Computed values

transition-state theory on HSE06-D3(BJ)//r2SCAN+rVV10 gives 1,2-ethanedithiol adsorbed on methylated a-SiO2 (SiOCH model) with 2.8 Si-CH3 and 1.4 OH per nm² (in-plane cell area 1.45 nm², pressure of the gas 10 Pa) (remark: not checked against measurements; one patch of a glass that a learned potential made; the slab may have a lower form) a log10 θeq of the intact molecule at 250 °C, neglecting reactions of -4.0. HSE06 on r2SCAN geometries predicts that an O atom (bonded to 2 In and 2 Ga at 1.85 to 2.45 Å) in non-crystalline InGaZnO4 formed by cooling at 3 kelvin per picosecond (melt-quench model no. 1, without defects) (remark: such values missed their lab check; a learned potential made the glass) has a ¹⁷O quadrupolar coupling constant C_Q of 3.67 MHz. r2SCAN+rVV10 gives the band of the bend of OH bonded to two Hf (the 5th highest in wavenumber of 5 such; one mode per cell) at the reacting site after the step O-H* + HfI4 → O-HfI3* + HI on HfO2(-111) (monoclinic, hydroxylated, terminal OH 2.3/nm², bridging OH 2.3/nm²) (computational cell 1.3 nm² in area) (remark: such values missed their lab check in r2SCAN+rVV10; the product may have lower forms) a harmonic vibrational wavenumber ν̃ of 586 1/cm. HSE06 gives a defect pair of a silicon vacancy and a germanium-on-silicon substitution in β-Si3N4 (P63/m, #176) (charge -1, spin 1/2, about C1 symmetry, nucleus: Si with 4 N at 1.69 to 1.74 Å, 1.69 Å from the atom with the most spin) a Voronoi spin population of the atom of 0.011 electrons, an integrated s spin density inside the atomic PAW sphere of -0.003 electrons, a Np↑ − Np↓ in the atom's PAW sphere of -0.004 electrons and a d-projected spin magnetization within the atom's PAW sphere of 0.010 electrons. rev-vdW-DF2 predicts that Al(CH3)3 adsorbed on Ru(10-15) (remark: some starts fell apart, so it may be short-lived) has a minimum adsorbate–surface Al–Ru distance of 2.51 angstrom, a minimum adsorbate–surface C–Ru distance of 2.18 angstrom and a r_max(Al–C), adsorbate-internal bonds of 2.33 angstrom. RPBE gives Ti at the Σ7 (321)[-111] STGB of bcc Mo (one solute per 0.93 nm² of boundary area) (remark: only its sign in r2SCAN was checked against measurements) a change in ideal work of separation per segregant atom, Rice-Wang thermodynamic model, segregant at its most favourable site on either fracture surface (negative if embrittling) of -0.04 eV. r2SCAN+rVV10 predicts that the reaction Si-N + H2S → Si-SH + H-N of one molecule with one Si-N bond in hydrogenated amorphous silicon carbonitride (SiCN:H) with 39% H (modelled as Si36N22C28H54) (at one 1.73 Å bond picked as typical, with the attacked Si bonded to 2 N and 2 C, and the leaving N to 1 H and 2 Si at angles of 121° and 123° to the bond) (remark: this method missed its lab check on reaction energies; the glass is a bond-switching model; the attacked bond doesn't fully break) has a net reaction energy E_rxn (reference: molecule in vacuum and empty glass matrix, negative values favorable) of 0.84 eV. r2SCAN (VASP) gives Fe interstitial at the (111) intrinsic stacking fault in Ge (Fd-3m, #227) (0 charge state, referenced to its preferred site in the bulk) (remark: not checked against measurements) a relative energy of the site adjacent to 4 germanium atoms at a distance of 11.9 Å from the middle of the fault of 0.008 eV and a relative energy of the site adjacent to 6 germanium atoms at a distance of 13.1 Å from the middle of the fault of 0.167 eV.